diffusion Monte Carlo on cohesion (with LDA's fixed nodes) gives aluminum antimonate (Cmmm) a cohesive energy by diffusion Monte Carlo of 5.29 eV per atom.
diffusion Monte Carlo on cohesion (with LDA's fixed nodes) predicts that chalcopyrite BeSiAs₂ has a cohesive energy by diffusion Monte Carlo of 3.79 eV per atom.